When the point defect Zr(W) (site 1 of 2) in trigonal Mo1 P4 Ta1 W2 (P3m1) (site fraction 1/8) is calculated with PBEsol, the substitution energy E_sub is -1.8 eV. When rhombohedral Al1 N1 Zr6 (R3̄) is calculated with r²SCAN, the DOS near EF (about ±0.2 eV) is 0.851 states/eV per atom. We ran HSE06 on the (010) monoclinic C1 Ge4 Sn1 surface (Cm) (thickness t = 5.7 Å) (remark: doubtful: it includes the strain energy of another functional's geometry) and found that its surface formation energy is 0.9 J/m². When the point defect Cu(Co)⁰ in cubic Co4 Cu1 Ta1 (F4̄3m) (24-atom host supercell) is calculated with HISS (remark: doubtful: the run may have ended in a false, metastable or unconverged electronic or spin state), the DOS near EF (about ±0.4 eV) is 0.310 states/eV per atom, the spin polarization near EF is 4.11 %, the total magnetic moment per cell is 23.24 μB and the maximum local spin moment is 1.976 μB. When orthorhombic Co5 Mo1 Ti1 W1 (Amm2) is calculated with SevenNet-l3i5 (machine-learned potential), the mean atomic volume is 12 Å3/atom. When tetragonal Ag1 Co2 Cu1 (I4/mmm) is calculated with HISS (remark: doubtful: the cells may be in different spin or electronic states, so their differences needn't come from the stated change), the magnetization M is 1.0 μB/atom. When the point defect Ga(Al)⁰ in tetragonal Al1 Ga2 (P4/mmm) (54-atom host supercell) is calculated with r2SCAN+SOC, the DOS near EF (about ±0.4 eV) is 0.363 states/eV per atom. We ran HSE12 on monoclinic Ba1 O8 V3 (P2₁/m) and found that its theoretical HOMO-LUMO energy gap ΔEHL is 3.755 eV and its maximum local spin moment is 0.770 μB. We ran vdW-DF-cx on the (001) orthorhombic Ni1 Sc1 Ti1 surface (Pnma) (thickness t = 14.7 Å) and found that its work function φ is 3.1 eV. When Li substituting for Ca in Ca2Ru2O7 (Fd-3m) (1 in 8) is calculated with PBEsol, the DOS near EF (about ±0.4 eV) is 0.685 states/eV per atom. We ran revTPSS on Cd substituting for Mg (6-fold site) in Mg2Mo3O8 (P63mc) (1 in 4) (remark: doubtful: it includes the strain energy of another functional's geometry) and found that its substitution energy E_sub is 3.6 eV. When a freestanding sheet of monoclinic S2 Se2 Ta1 W1 (Cm) (3 ML) is calculated with r2SCAN+D3(BJ) (remark: doubtful), the work function φ is 5.9 eV. When the point defect N(O) in orthorhombic Lu5 O1 Sn3 (Fmmm) (site fraction 1/4) is calculated with GAM, the DOS near EF (about ±0.4 eV) is 0.586 states/eV per atom. We ran HSE06 on PdGa4Al (I4/mcm) and found that its formation energy per atom is -0.3 eV per atom. When the (010) orthorhombic Cd1 Mg1 Se3 Zn1 surface (Imm2) (thickness t = 4.2 Å) is calculated with HSE06, the theoretical minimum direct band gap is 3.175 eV. When the point defect V(C)⁰ in rhombohedral C2 K2 Mg1 O6 (R3̄m) (44-atom host supercell) is calculated with HLE17, the total magnetic moment per cell is 4 μB and the maximum local spin moment is 1.117 μB. When the point defect V(Ga)⁰ (next to 1 In and 3 S) in trigonal Ga4 In4 S3 Se5 (P3m1) (48-atom host supercell) is calculated with N12 (remark: doubtful: the moment doesn't fit the electron count, so bands are partly filled on this k-mesh), the total magnetic moment per cell is 0.618 μB and the maximum local spin moment is 0.041 μB. When hexagonal Ga1 La1 Pd2 (P6₃/mmc) is calculated with r²SCAN, the formation energy per atom is -0.9 eV per atom. We ran PBEsol on La2RhPt3Si4 (P-4m2) (remark: doubtful: the average over energy may be far from the value at the Fermi level itself, and can even change the other way) and found that its DOS near EF (about ±0.4 eV) is 0.518 states/eV per atom. When the (101̄0) hexagonal Cu3 Ga2 Mg1 surface (P6₃/mmc) (thickness t = 7.2 Å) is calculated with HSE06, the work function φ is 4.2 eV. When a (10-10) film of Mg3RhCu2In3 (about 13 Å thick (on the ordered crystal's own axes), with Hg for the outermost In) is calculated with PBEsol, the average nearest-neighbor distance is 2.683 angstrom, the vertical distance between the top and bottom atoms is 11.49 angstrom and the distance from a substituted site to the nearest host atom in the film is 2.684 angstrom. We ran r²SCAN on the (11-20) surface of MgZnIn (P-6m2) (13.9 Å film) and found that its surface formation energy is 0.7 J/m². When the (11-20) surface of Mg2HgZnTe4 (P3m1) (4.5 Å film) is calculated with r²SCAN, the theoretical minimum direct band gap is 2.737 eV. We ran r²SCAN on the (112̄0) surface of trigonal Sr₃Bi₂ (tristrontium dibismuthide) (P3̄m1) (thickness t = 14.1 Å) and found that its E_vac − E_CBM is 2.9 eV. We ran HSE06 on the (10-10) surface of Fe2PtNi (R-3m) (5.3 Å film) and found that its DOS near EF (about ±0.2 eV) is 0.341 states/eV per atom, its spin polarization near EF is -14.39 % and its maximum local spin moment is 3.345 μB. We ran SCAN+rVV10 on the point defect Ir(Zn)⁰ in cubic Ir7 Zn1 (Fm3̄m) (32-atom host supercell) (remark: doubtful) and found that its DOS near EF (about ±0.4 eV) is 0.800 states/eV per atom. We ran vdW-DF3-opt1 on rhombohedral Mg2 Pt1 Sr1 (R3m) and found that its DOS near EF (about ±0.2 eV) is 0.538 states/eV per atom and its avg. Fermi velocity vF is 5.888 10⁵ m/s. When triclinic Co4 Fe2 Ni1 Pd3 (P1) is calculated with EAM (force field), the mean atomic volume is 12 Å3/atom. When the (001) scheelite-type scandium vanadate surface (thickness t = 13.2 Å) is calculated with HSE06, the E_vac − E_CBM is 4.8 eV. When tetragonal Ag₂HgBr₄ (silver tetrabromomercurate) (I4̄) is calculated with SCAN+rVV10, the formation energy per atom is -0.5 eV per atom. When the (001) surface of NbNiAs (Pnma) (10.8 Å film) is calculated with BLYP, the work function φ is 3.5 eV. We ran HISS on the (100) tetragonal Fe4 Ni1 Pt4 surface (I4/mmm) (thickness t = 12.1 Å) and found that its DOS near EF (about ±0.2 eV) is 0.217 states/eV per atom, its spin polarization near EF is -0.83 % and its maximum local spin moment is 3.417 μB.